Calculated properties

Within r2SCAN+rVV10, SbAs₃Te₆ (#160) is found to have an elastic shear modulus of 22 GPa and an E of 54 GPa.

monoclinic Cr3Se4 (C2/m) was studied in r2SCAN, where its elastic shear modulus equals 36 GPa and its E equals 93 GPa.

Li₃Nb₆O₁₁ (#164) was studied in r2SCAN, where its elastic shear modulus equals 66 GPa and its E equals 168 GPa.

Tl3AsS3 (R3m) was studied in r2SCAN+rVV10, where its elastic shear modulus equals 10 GPa and its E equals 26 GPa.

BiNiIO₆ (#163) was studied in r2SCAN+U, where its elastic shear modulus equals 63 GPa and its E equals 165 GPa.

Within r2SCAN+U, LiMo₂O₄ (#74) is found to have an elastic shear modulus of 45 GPa and an E of 115 GPa.

Sc₃TaN₄ (#166) was studied in r2SCAN, where its elastic shear modulus equals 167 GPa and its E equals 409 GPa.

Within r2SCAN, Mg2Al4Si5O18 (Cccm) is found to have an elastic shear modulus of 54 GPa and an E of 144 GPa. In experiments on it, the shear modulus is 54 GPa (cordierite) and the Young's modulus is 132 GPa (cordierite).